[HSEsol] MoN in P63/mmc: N(E) within ~0.4 eV of EF = 0.289 states/eV per atom
[PBEsol+SOC] Li3Ce2C4O12F in P63/mmc: N(E) within ~0.4 eV of EF = 0.723 states/eV per atom, maximum local spin moment = 0.892 μ_B, highest atom-resolved orbital moment mL in absolute value = 1.046 μ_B
[HSE12] La2AsTe in R-3m, neutral H in an interstitial position (H_i), 28 atoms/cell: N(E) within ~0.4 eV of EF = 0.290 states/eV per atom
[DFT (PBEsol)] W2TiVO8 in Pmm2, neutral vacancy on the O sublattice (v_O) (next to 1 V and 2 W), 24 atoms/cell (remark: doubtful: the cell isn't fully relaxed): N(E) within ~0.4 eV of EF = 0.543 states/eV per atom, spin polarization around the Fermi energy = 15.17 %, net magnetic moment of the simulation cell (spin only) = 3.613 μ_B, maximum local spin moment = 0.988 μ_B
[SCAN+rVV10] Sc3Ni8Sn in Cm: N(E) within ~0.4 eV of EF = 0.828 states/eV per atom
[r2SCAN meta-GGA] Ti4CrN4 in I4/m: N(E) within ~0.4 eV of EF = 0.423 states/eV per atom, spin polarization around the Fermi energy = -13.27 %, maximum local spin moment = 2.026 μ_B
[DFT-LDA] Al2PAs in C2/m, neutral vacancy on the Al sublattice (VAl) (next to 2 Al, 2 As and 4 P), 32 atoms/cell (remark: doubtful): N(E) within ~0.4 eV of EF = 0.343 states/eV per atom
[vdW-DF3-opt1] TaW3Al12 in Immm: N(E) within ~0.4 eV of EF = 0.496 states/eV per atom